Computed values

| compound | case | method | ²⁷Al C$_{Q}$ [MHz] | atomic spin population (Voronoi partitioning) [electrons] |
|---|---|---|---|---|
| AlN | complex formed by a Ti atom occupying an Al lattice site and an Y atom occupying an Al lattice site (Ti$_\text{Al}$–Y$_\text{Al}$), charge 0, spin 1/2, about Cs symmetry, nucleus: Al with 4 N at 1.84 to 1.91 Å, 3.22 Å from the atom with the most spin, mean of 2 alike | r²SCAN on HSE06 geometries | 3.49 | 0.005 |